Within r²SCAN, the point defect Nb_Sc in cubic Sc2O3 (at the 8a Wyckoff position with 6 O nearest neighbours, average distance 2.12 Å) is found to have a shortest Nb–O separation, defect charge -2 of 2.18 Å and a displacement of Nb from the lattice site in charge state -2 of 0.32 Å.
An O atom (bonded to 3 In at 2.03 to 2.21 Å) in amorphous InZnO_x (In/Zn = 5/1) (non-defective cell, melt-quench realization 4) was studied in HSE06 on r2SCAN geometries (remark: such values missed their lab check; a learned potential made the glass), where its ¹⁷O quadrupolar coupling constant C_Q equals 3.57 MHz.
SiHI2(ads) → SiI2(ads) + H(ads) on Mo3Si(110) (Si termination, Si precoverage 11.8 nm⁻²) (in-plane cell area 1.35 nm²) was studied in harmonic transition-state theory on RPBE//rev-vdW-DF2 (remark: the surface itself rearranges; an adsorbed state may be short-lived), where its lg(k_rev/s⁻¹) at 300 °C, site-normalised, unit coverages equals 5.2.
An ordered monolayer of the phosphonic acid C4H11O3P (R-PO(OH)2 → RPO3H* + ½ H2, R = butyl) on bare ZrN(100) surface (areal density 4.77 nm⁻², 1-molecule supercell) was studied in BEEF-vdW on rev-vdW-DF2 geometries (remark: this kind of calculation missed its lab check; such changes were mostly too negative), where its coating-induced work function change equals 0.27 eV.
Re on Al's site in Ga7AlAs8 [F-43m] (an ordered alloy) was studied in r²SCAN (remark: the spin is unsure), where its number of unpaired spins in charge state +1 equals 1, its number of unpaired spins in charge state 0 equals 0.0 and its Re local moment for q = +1 (PAW sphere) equals 0.72 μB.
The Be_i–Ca_Ga complex in GaN (charge +1, C1 but nearly Cs symmetry, local vibrational mode: the 3rd highest of 9 found about its light atoms, mostly of atoms other than the defect's Be) was studied in HSE06 at r2SCAN's lattice (remark: further local modes may be missing; may lie within the host's longitudinal optical band), where its harmonic vibrational frequency equals 761 cm-1.
Within r²SCAN, a Ga atom (bonded to 5 O; to 4 O without the defect; 3.84 Å from the defect) at an O vacancy (charge +2; the missing O was bonded to 1 In, 2 Ga and 1 Zn; nearest metals In at 2.2 Å, Ga at 2.3 Å, Ga at 2.3 Å, Zn at 2.4 Å and Ga at 3.2 Å) in amorphous phase of In-Ga-Zn-O with 1:2:1 cation stoichiometry (remark: not checked against measurements; a learned potential made the glass; includes a lasting rearrangement of the glass; without the cell's charged background, about 0.2 eV higher per unit of positive charge; with the core hole its sign may differ) is found to have an initial-state ΔBE(Ga 1s) vs. the Ga mean in the defect-free film of 0.19 eV and an initial-state chemical shift of the Ga 1s XPS binding energy from the same atom's defect-free value of 0.01 eV.
Within HSE06 on r2SCAN geometries, an O atom (bonded to 1 In and 2 Ga; 3.19 Å from the defect) at interstitial H (charge -1; as H on metal; nearest metals Ga at 1.7 Å, In at 1.8 Å, Ga at 2.7 Å, In at 3.1 Å and Ga at 3.3 Å) in amorphous InGaO_x (In/Ga = 1/1) (remark: such values missed their lab check; a learned potential made the glass; usually not the lowest form at this charge; includes a lasting rearrangement of the glass) is found to have a ¹⁷O quadrupolar coupling constant C_Q of 5.87 MHz.
Within a mean-field microkinetic model on r2SCAN+rVV10//rev-vdW-DF2 (worse than guessing on published processes), the Mo(EtBz)2/NH3 thermal ALD process for Mo on Mo(321) (doses: 10 Pa for 2 s then 100 Pa for 10 s, with 5 s purges, PhEt: ethylbenzene) (remark: this model missed its lab check; every site acts as a step edge in the model; the precursor already loosens a ligand as it lands; the model has no sink for the precursor's carbon, so any that stays limits growth; saturation is unsure, as dense layers rebuild the surface; no growth of Mo, with solid MoN favoured; that may be false, as this functional puts deposition too far uphill; the lack of growth may be false, as a ligand can't leave in the model) is found to have a net growth per cycle of molybdenum at a deposition temperature of 100 °C of 0.00 atoms/nm².
Within PBEsol, diffusion of the interstitial Cu along the (11-22) twin boundary in WC-type TaN (remark: not checked against measurements; a path might leave an antisite behind) is found to have a minimum migration barrier over directions, relative to the bulk value of -3.69 eV and a migration barrier in the easiest direction minus the bulk's, plus the segregation energy of -11.20 eV.
I hopping between interstitial positions in IrAl [Pm-3m, No. 221] (highest-energy transition state of 3D migration, I with 3 Al and 5 Ir neighbors, host Al off-site) was studied in r²SCAN (remark: the real crystal is probably full of vacancies, unlike this ideal one), where its closest I-Al contact equals 2.28 Å, its closest I-Ir contact equals 2.36 Å, its I offset from the closest perfect-lattice Al position (a vacancy) equals 0.98 Å and its I hop length equals 1.76 Å.
the reaction cyclo[CH(SiH3)CHCHCHCH]* → cyclo[CH(SiH2)CHCHCHCH]* + H* on Si-terminated HfSi(210) (axes b < c < a) was studied in r2SCAN+rVV10//rev-vdW-DF2 (remark: the same calculation in rev-vdW-DF2 missed its lab check; the saddle has no imaginary mode on a rigid slab), where its ETS − EIS, with the adsorbed reactant as initial state equals 0.27 eV and its saddle-point energy with respect to the gaseous reactant equals -1.81 eV.
Within rev-vdW-DF2, the band of the antisymmetric N-C stretch of CH3 bonded to N (3 modes per cell) at the reacting site after the step Zn-O-H* + Hf(NMe2)4 → Zn-O-Hf(NMe2)3* + HNMe2 (earlier: ZnMe2 binds at O-H and loses Me as CH4, then H2O replaces the grafted group's Me with OH, releasing CH4) on Q³ α-cristobalite SiO2(101) surface (4.9 SiOH nm⁻²) (in-plane cell area of 1.6 nm²) (remark: the product may have lower forms) is found to have a mean internuclear distance r of the bonds taking part in the stretch of 1.460 Å.
Within r2SCAN-D4/SMD//B3LYP-D4, the aqueous cleavage of the Si-C bond of Si(OH)3-CH3 (a cluster model of a low-k organosilicate) by OH⁻ (4 further explicit waters, etchant at 1 mol/L, associative path) (remark: this method missed its lab check) is found to have a G(reactant complex) − G(separated reactants) at 25 °C of -13.9 kJ/mol, a relative Gibbs energy of TS1 (Si-O formation, 25 °C, separated reactants taken as zero) of 48.3 kJ/mol, a ΔG of the adduct intermediate with respect to the separate reactants at 25 °C of 34.1 kJ/mol, a ΔG(isolated reactants → transition state 2) for Si–C cleavage accompanied by H transfer at 25 °C of 123.9 kJ/mol and a Gibbs free energy change from the separated reactants to the product complex at 25 °C of -106.9 kJ/mol.
The v_Ga–Be_Ga complex in monoclinic Ga2O3 (charge -1, spin 1/2, on the Ga site with 4 O at a mean 1.84 Å and the Ga site with 6 O at a mean 2.00 Å, about C1 symmetry, nucleus: O with 1 O at 1.30 Å and 1 Ga at 2.20 Å, with the most spin) was studied in HSE06 (remark: this charge is never the stable one; the ground state is unsure), where its ¹⁷O HFC principal value Aii (lowest in magnitude) equals 41.4 MHz, its ¹⁷O HFC principal value Aii (second largest in magnitude) equals 45.6 MHz, its largest-magnitude principal value of the ¹⁷O hyperfine tensor equals -226 MHz and its A_iso^core(¹⁷O) equals 74.3 MHz.
S trapped at a vacancy of Sc in ScAl [Pm-3m, No. 221] (S with 7 Sc and 3 Al neighbors, one Al leaving its site to form the antisite Al_Sc, incl. vacancy formation, μ_S from S2(g), μ_Sc from pure Sc) was studied in PBEsol on rescaled r2SCAN geometries (remark: not checked against measurements), where its dissolution energy neglecting zero-point vibrations equals -0.74 eV and its ZPE-corrected solution energy (ZPE from r2SCAN) equals -0.72 eV.
The point defect Sr_Hf in ordered Hf0.5Zr0.5O2 [Pc, No. 7] (polar orthorhombic phase, Hf and Zr in alternate (001) planes, charge -1, spin 1/2, about C1 symmetry, nucleus: Zr with 7 O at 2.03 to 2.29 Å, 4.01 Å from the atom with the most spin) was studied in HSE06 (remark: this charge is never the stable one; the isotropic part is numerically unsure by about 3 MHz; the isotropic part lacks core polarization), where its ⁹¹Zr isotropic hyperfine coupling constant equals -16.2 MHz.
Within RPBE-D3//r2SCAN+rVV10, HBr adsorbed on AlN(10-10), with one F on each top Al and one H on each top N (undissociated, 1.08 molecules/nm²) (remark: not checked against measurements) is found to have an Ead (negative values indicate attraction to the surface) of -0.40 eV.
Within HSE06 on r2SCAN geometries, an O atom (bonded to 2 In, 1 Ga and 1 Zn; 3.12 Å from the defect) at an O vacancy (charge +2; the missing O was bonded to 2 Ga and 2 Zn; nearest metals Ga at 2.1 Å, Zn at 2.2 Å, Zn at 2.3 Å, Ga at 2.4 Å and In at 3.4 Å) in non-crystalline InGaZnO4 formed by cooling at 3 kelvin per picosecond (remark: such values missed their lab check; a learned potential made the glass) is found to have a ¹⁷O quadrupolar coupling constant C_Q of -2.60 MHz.
Within PBE0-D3(BJ) on r2SCAN+rVV10 geometries, the reaction Si-N + H2 → Si-H + H-N of one molecule with one Si-N bond in hydrogenated amorphous silicon carbonitride (SiCN:H) with 21% H (modelled as Si46N32C26H28) (at one 1.94 Å bond picked for a low transition state, with the attacked Si bonded to 2 N and 2 C, and the leaving N to 3 Si at angles of 103° and 144° to the bond) (remark: the same calculation in r2SCAN+rVV10 missed its lab check on reaction energies; the glass is a bond-switching model; this glass's gap and easiest reactions may be those of defects) is found to have an E(product) − E(empty glass) − E(free molecule) of -0.97 eV.
P hopping between interstitial positions in ZrSi2 [Cmcm, No. 63] (P sitting on an Si site, Si displaced, lowest-diffusivity direction, parallel to [010]) was studied in PBEsol + harmonic transition-state theory on rescaled r2SCAN geometries and vibrations (remark: not checked against measurements; one saddle of the network is mostly a move of host atoms, with an assumed prefactor; a lower path may have been missed; most of the impurity would be trapped at vacancies, so a measured diffusivity would be lower), where its base-10 logarithm of the diffusivity D (m²/s) at 100 °C equals -43.2, its base-10 logarithm of the diffusivity D (m²/s) at 400 °C equals -27.0, its base-10 logarithm of the diffusivity D (m²/s) at 800 °C equals -19.5, its diffusion activation energy Q (from the slope of the Arrhenius plot at 400 °C) equals 2.68 eV and its log₁₀ of the diffusivity prefactor in m²/s at 400 °C equals -6.9.
An F atom (in F5W; bonded to W, and to Hf of the surface) of reacted WF6 (split into F5H2NW (with NH2 from the slab, on Hf and O) and F (on Hf)) on aminated monoclinic HfO2(001) slab with 3.8 NH2 and 3.8 OH per nm², both in bridge sites (areal coverage of 0.95 per square nanometer) was studied in PBEsol ΔSCF on r2SCAN+rVV10 geometries (remark: its lab check passed, but had no case like this; the surface is metastable, as it has a lower form; other products may be lower), where its BE(F 1s) relative to E_vac of the surface prior to adsorption (single-line experimental calibration) equals 689.26 eV.
Within ωB97M-V/SMD//B3LYP-D4, the scission by aqueous HF2⁻ of the Sn–N bond in a SnF3-NHSn(OH)3 cluster modeling the oxidized surface of tin nitride (explicit solvation by 3 further H2O, 1 mol dm⁻³ etchant, mechanism in which the metal first coordinates the new ligand) (remark: this method missed its lab check; the metal has fewer neighbors than in many solids, so may react far more easily than its film; the metal may hold too few waters; ωB97M-V's barriers on metals are below measured ones; forms with a further bridge, which can be much lower, were left out) is found to have a gas-phase electronic component of the free-energy barrier at 25 °C of 183.8 kJ/mol, a solvation contribution to the Gibbs free energy of activation (implicit solvent, 25 °C) of -70.6 kJ/mol, a zero-point energy contribution to the Gibbs free energy of activation at 25 °C of -6.2 kJ/mol, a thermal correction to ΔH‡ at 25 °C (ZPE not included) of -0.5 kJ/mol and a ΔG‡ − ΔH‡ at 25 °C (entropic term, −TΔS‡) of 2.6 kJ/mol.
Within rev-vdW-DF2//r2SCAN+rVV10, the ligand transfer F* + SiHCl(CH3)2 → H* + SiFCl(CH3)2, which hands H to a top Mg atom (originally bonded to 5 F) on (110) facet of MgF2 (surface area of 1.58 nm² per cell) (remark: r2SCAN+rVV10 missed its lab check on barriers; a lower path may exist; the barrier may be largely the molecule's release from another site; the ligand ends on another atom) is found to have a highest overall barrier between any state and a later state, with the desorption step counted of 1.78 eV.